DFT (PBE) gives Cu2Al3 (P-3m1) a volume per atom of 15 A^3/atom. PW91 gives hexagonal BaSrH₃NO₆ (P6̄) a volume per atom of 13 A^3/atom.